| compound | system | method | F effective coordination number | mean bond length at F sites [Å] |
|---|---|---|---|---|
| polar orthorhombic (Pca21) ZrO2 with Al on 6.25% of the cation sites and F on 3.12% of the anion sites | fully relaxed, single Zr30Al2O62F2 SQS | r²SCAN+rVV10 | 2.1 | 2.106 |